B1 MgO, Mn_i center
functional: r2SCAN with HSE06 band edges
remark: a lower state may be missing; less sure for a partly filled d or f shell; an unsure finite-size correction; the host's gap may be too narrow
charge-state transition level (3+/2+) referenced to the VBM: 2.04 eV
charge-state transition level (3+/2+) under the CBM: 4.50 eV